α-cristobalite SiO2(101) slab with single (Q3) silanols at a coverage of 4.9 nm⁻², O atom (in C4H12NO3Si; bonded to 2 O; accepting an H bond from O) of the adsorbed product of the step O-SiH2(NHtBu)* + O3 → O-SiH(NHtBu)(OOOH)* (earlier: SiH2(NHtBu)2 binds at O-H and loses NHtBu as tBuNH2), coverage 0.61 × 10¹⁴ cm⁻² by r2SCAN+rVV10 (remark: the product may have lower forms) -> shortest O–O bond length 1.42 Å, longest O-O bond distance 1.46 Å, acceptor···H separation in the H bond accepted from O–H 2.27 Å, height above the topmost non-hydrogen atom of the adsorbate-free surface 1.3 Å